Computed values

Task: estimate the rev-vdW-DF2 result for subsurface O interstitial in Rh(100) (the most weakly bound atom of an adsorbed layer of 5.2 O atoms/nm² (3 per cell), with the others left on the surface, most stable site 2.15 to 4.3 Å deep) (remark: this method missed its lab check on pure metals; metastable, as a structure with another adatom moved lies lower).
Answer: energy relative to O on the surface 3.25 eV